First-principles data

| Crystal | Space group | Case | Functional | Remark | Result |
|---|---|---|---|---|---|
| Tl2Te3 (dithallium tritelluride) | C2/c, No. 15 | - | r²SCAN with spin–orbit coupling | The undoped crystal's own electrons and holes change the coefficient by 10 μV/K or more up to 10¹⁸ per cm³ at 600 K and up to 10¹⁹ at 900 K, and the second set's often at heavier doping and lower temperature too. Those values, of which some even have their sign reversed, hang on the gap, and on giving electrons and holes the same relaxation time. r2SCAN usually makes a gap too narrow. HSE06 gives these bands a gap of 0.68 eV | undoped Seebeck coefficient (best conducting, 300 K) -684 μV/K; undoped Seebeck coefficient (best conducting, 600 K) -393 μV/K; undoped Seebeck coefficient (best conducting, 900 K) -300 μV/K; undoped Seebeck coefficient (second, 300 K) -451 μV/K; undoped Seebeck coefficient (second, 600 K) -272 μV/K; undoped Seebeck coefficient (second, 900 K) -40 μV/K |
| AgCd2GaSe4 | Pm, No. 6 | negative charge carriers (e⁻) | r²SCAN with spin–orbit coupling | The undoped crystal's own electrons and holes change the coefficient by 10 μV/K or more up to 10²⁰ per cm³ at 300 K, up to 10²⁰ at 600 K and up to 10²⁰ at 900 K, and the second set's often at heavier doping and lower temperature too. Those values, of which some even have their sign reversed, hang on the gap, and on giving electrons and holes the same relaxation time. r2SCAN usually makes a gap too narrow. HSE06 gives these bands a gap of 0.02 eV | Seebeck coefficient at 600 K (doping 1e+18 per cm³) -4 μV/K; Seebeck coefficient at 600 K (doping 1e+19 per cm³) -11 μV/K; Seebeck coefficient at 600 K (doping 1e+20 per cm³) -65 μV/K |
| BiCdS2Cl | Pnma, No. 62 | - | DFT-r2SCAN | - | mean phonon frequency (Bi) 76 cm-1; mean phonon frequency (Cd) 92 cm-1; mean phonon frequency (S) 227 cm-1; mean phonon frequency (Cl) 139 cm-1 |
| C5H4O4 | Cmcm, No. 63 | - | r²SCAN+rVV10 | - | formation energy -0.4 eV per atom |
| BiHP4O12 | P-1, No. 2 | - | DFT-r2SCAN | - | strongest infrared line 1021 cm-1; strongest infrared line's intensity 2039 km/mol; total infrared intensity 17185 km/mol; highest polar longitudinal frequency 3340 cm-1 |
| Ba2TiS4 | Pnma, No. 62 | temp. 300 K | r²SCAN+rVV10 | - | lattice thermal conductivity (a) 0.58 W/(m K); lattice thermal conductivity (b) 0.57 W/(m K); lattice thermal conductivity (c) 0.46 W/(m K) |
| MgCdTe2 | Pm, No. 6 | - | r²SCAN and r²SCAN+rVV10 | - | refractive indices for light polarised (at θ = 80° from z and φ = 0° from x) 2.360; refractive indices for light polarised (at θ = 10° from z and φ = 180° from x) 2.433; refractive indices for light polarised (along b) 2.506 |
| LiNd2HO3 | Immm, No. 71 | - | DFT-r2SCAN | - | volume 12 Å³ per atom |